Crystal, Space group, Method, Maximum polar LO phonon wavenumber [cm^-1]
Na3Cu(NO3)(P2O7)·3H2O, P21/m, r2SCAN and HSE06, 3736